Compound  Space group  Case  Functional  Remark  Result
Y3IrCu2Al3  P-62m  -  SCAN  -  density of electronic states g(E) within roughly 0.4 eV on either side of the Fermi level 0.797 states/eV per atom
tetragonal VAgAl2  #123  -  r²SCAN+D3(BJ)-ATM  -  average volume per atom 15.0 Å³ per atom
rhombohedral Fe3Co4  #160  neutral Co monovacancy (VCo) (next to 2 Co and 6 Fe), 28-atom cell  PBEsol  -  average nearest-neighbor outward relaxation at the defect site -0.070 Å; maximum change in position of a host atom 0.095 Å
In7GaP6Sb2  Cm  Ge substituting for In (site 4 of 5), 1 in 14  r²SCAN+D3(BJ)  doubtful  substitution energy E_sub 1.37 eV
K2PdNiH6  P-3m1  (11-20) surface, 11.2 Å film  PBEsol  -  surface energy γ 0.33 J/m^2
rhombohedral Ti3W4  #166  (0001)-oriented surface, 6.3 Å film  r2SCAN  -  nearest-neighbor distance averaged over all atoms 2.592 Å; film thickness measured between the outermost atomic centers 4.918 Å; minimum distance between any two atoms 2.459 Å
triclinic La3CoC4  #2  -  MS-PBEl  -  density of electronic states g(E) within roughly 0.4 eV on either side of the Fermi level 0.321 states/eV per atom
monoclinic Cu4HfZrTe6  #8  -  PBEsol  -  density of electronic states g(E) within roughly 0.4 eV on either side of the Fermi level 0.135 states/eV per atom; mixing enthalpy with respect to C2/m Cu2HfTe3 and C2/m Cu2ZrTe3 0.061 meV per atom